Within PBEsol, triclinic Be2GeSiAsP3 in P1, no. 1 is found to have a longitudinal wave speed c_L in a polycrystal of 7.182 km/s, a S-wave velocity of the polycrystalline material of 4.335 km/s and a Debye temperature from elastic constants of 549.4 K.
Within PBEsol, a neutral H interstitial in RuRh2Al3 in P4/mmm (24-atom cell, from the pure elements) is found to have a formation energy E_f of 0.38 eV.
Within HSE06, a (110) slab of orthorhombic Se in Cmcm, no. 63 (thickness t = 8.7 Å) is found to have a workfunction of 5.01 eV. In the lab, Se (gray, P3121) shows a work function of 5.9 eV (listed as electronic, not thermal, work function).
monoclinic Fe2La2CSi2 in C2/m, no. 12 was studied in r2SCAN, where its mean atomic volume equals 17.8 Å³ per atom.
Within vdW-DF-cx, tetragonal ZrIrIn5 intermetallic in P4/mmm, no. 123 is found to have a near-Fermi-level density of states (DOS, window half-width ≈ 0.4 eV) of 0.450 states/eV per atom.
P substituting for O (site 2 of 2) in MgIn2GeO6 in R3 (1 in 24) was studied in LDA, where its total magnetization of the cell equals 1 μB and its highest spin magnetic moment among all atomic sites equals 0.505 μB.
Within PBEsol, monoclinic RbAg2AuSe2 (rubidium silver gold selenide) in C2/m, no. 12 is found to have an average electron effective mass of 0.34 m0.
Within PBEsol, As substituting for Ge (site 5 of 8) in Sn3Si5Ge8 in R3m (1 in 24) (remark: doubtful: it relaxed to a cell whose proportions differ from the given one's by over 8%) is found to have a substitutional energy of 0.54 eV.
Within r2SCAN, Al on the Pd site in tetragonal PdNiGe (palladium nickel germanide) in P4/nmm, no. 129 (1 of 8 replaced) is found to have a unit-cell parameter a of 3.680 Å, a c-axis length of 6.073 Å, a mean dopant-site bond length (CN = 13) of 2.862 Å and a volumetric strain based on volume per atom of 1.575 %.
Within PBEsol, Si on the Ge site in tetragonal Ca5GaGe2 (calcium gallium germanide) in I4/mcm, no. 140 (1 of 8 replaced) is found to have a substitutional energy of 0.35 eV.
Sr on the In site (3-fold site) in rhombohedral In3Se4 (indium selenide) in R-3m, no. 166 (1 of 12 replaced) was studied in r2SCAN+D4 (remark: doubtful), where its substitutional energy equals -2.44 eV.
A (110) slab of cubic VCo2Ga intermetallic in Fm-3m, no. 225 (thickness t = 6.0 Å) was studied in PBEsol, where its average nearest-neighbor distance ⟨d_NN⟩ equals 2.378 Å, its film thickness t from the outermost nuclear positions equals 4.445 Å and its smallest interatomic separation equals 2.331 Å.
Pd on the Rh site in rhombohedral Sr3ScRhO6 (strontium scandium rhodium oxide) in R-3c, no. 167 (1 of 4 replaced) was studied in r2SCAN+rVV10, where its total magnetization of the cell equals 1 μB and its highest spin magnetic moment among all atomic sites equals 0.598 μB.
Within HSE06, a neutral He interstitial in Cu6MoO8 in Pm-3 (30-atom cell) is found to have a total magnetization of the cell of 16 μB and a highest spin magnetic moment among all atomic sites of 1.403 μB.
A neutral V vacancy in Ti2VCN2 in I4mm (30-atom cell) was studied in vdW-DF2, where its near-Fermi-level density of states (DOS, window half-width ≈ 0.4 eV) equals 0.400 states/eV per atom.
Zr on the Nb site in tetragonal TiNbCo4Al2 intermetallic in P-4m2, no. 115 (1 of 4 replaced) was studied in vdW-DF2 (remark: doubtful: it includes the strain energy of another functional's geometry), where its substitutional energy equals -0.45 eV.
Within r2SCAN, Sb substituting for Ru in RuB in P-6m2 (1 in 18) is found to have a substitutional energy of 5.08 eV.
Within PBEsol, a neutral K vacancy in KTaN2 in I-42d (32-atom cell) (remark: doubtful: the moment doesn't fit the electron count, so bands are partly filled on this k-mesh) is found to have a total magnetization of the cell of 0.597 μB and a highest spin magnetic moment among all atomic sites of 0.037 μB.
A (001) slab of orthorhombic Nb3MoRu intermetallic in Cmcm, no. 63 (thickness t = 9.0 Å) was studied in HSE06 (remark: doubtful: it includes the strain energy of another functional's geometry), where its γ_surf equals 2.89 J/m².
A (11-20) slab of trigonal ordered Cs0.5Na2.5Bi in P3m1, no. 156 (thickness t = 8.2 Å) was studied in LDA, where its calculated band-gap energy equals 0.00 eV.
Within PBEsol, a (10-10) slab of hexagonal Y3NiIn5 intermetallic in P-62m, no. 189 (thickness t = 6.4 Å) (remark: doubtful) is found to have a near-Fermi-level density of states (DOS, window half-width ≈ 0.2 eV) of 0.933 states/eV per atom.
Cu on the Rh site in monoclinic CaRhGe2 (calcium rhodium germanide) in C2/m, no. 12 (1 of 8 replaced) was studied in PBEsol, where its substitutional energy equals 0.94 eV.
Within BEEF-vdW, Pb on the Al site (10-fold site) in monoclinic LaMn4Al8 intermetallic in C2/m, no. 12 (1 of 16 replaced) (remark: not the ground state; doubtful: it includes the strain energy of another functional's geometry) is found to have a substitutional energy of 1.81 eV.
Within vdW-DF2, Pt on the Pd site (site 1 of 2) in tetragonal RhPd3 intermetallic in I4/mmm, no. 139 (1 of 24 replaced) is found to have a near-Fermi-level density of states (DOS, window half-width ≈ 0.4 eV) of 1.698 states/eV per atom, a total magnetization of the cell of 0.008 μB and a highest spin magnetic moment among all atomic sites of 0.001 μB.
cubic InNb4Te4Se4 in F-43m, no. 216 was studied in PBEsol, where its softest optical mode frequency at q = 0 (negative if unstable) equals -99.48 cm⁻¹.
A neutral Ti antisite on the Ta site in rhombohedral Ti3TaWC5 (titanium tantalum tungsten carbide) in R3m, no. 160 (relative to the pure elements, supercell of 40 atoms) was studied in PBEsol, where its formation energy E_f equals -0.52 eV.
P on the S site in tetragonal Mg2AgGaS4 (magnesium silver gallium sulfide) in I-42m, no. 121 (1 of 16 replaced) was studied in r2SCAN, where its total magnetization of the cell equals 0.998 μB and its highest spin magnetic moment among all atomic sites equals 0.260 μB.
Within r2SCAN, monoclinic La4Mg4N4SO3 in Cm, no. 8 is found to have a heat of formation of -1.93 eV atom⁻¹.
tetragonal LaCoC2 (lanthanum cobalt carbide) in P41, no. 76 was studied in r2SCAN, where its unit-cell parameter a equals 3.864 Å and its c-axis length equals 14.46 Å.
Within r2SCAN, a (100) slab of tetragonal Ti4MoC4 (titanium molybdenum carbide) in I4/m, no. 87 (thickness t = 6.8 Å) is found to have an average nearest-neighbor distance ⟨d_NN⟩ of 2.029 Å, a film thickness t from the outermost nuclear positions of 6.107 Å and a smallest interatomic separation of 1.950 Å.
A (001) slab of orthorhombic WMo2Ge6 (tungsten molybdenum germanide) in Fmmm, no. 69 (thickness t = 14.0 Å) was studied in r2SCAN+rVV10, where its near-Fermi-level density of states (DOS, window half-width ≈ 0.2 eV) equals 0.557 states/eV per atom.
Within rVV10, a (110) slab of tetragonal Ba5Ga intermetallic in P4/mmm, no. 123 (thickness t = 11.7 Å) is found to have a workfunction of 2.65 eV.